DFT results

| compound | space group | case | functional | remark | result |
|---|---|---|---|---|---|
| (10-1) SrCa2SnTe4 surface | #10 | terminated by CaSnTe2 over SrCaTe2 and, on the other side, terminated by SrCaTe2 over CaSnTe2 | r2SCAN+rVV10 | - | γ_avg 0.42 J/m²; occupied surface-state level above the bulk VBM 0.34 eV; directionally averaged mean tensile surface stress f 0.6 N/m |
| Ba6SrZr(BO3)6 | R-3 | B vacancy, in the growth that favours it most | r2SCAN with HSE06 band edges | further charges may be stable | formation energy ΔEf with the Fermi level at the center of the bandgap 2.22 eV |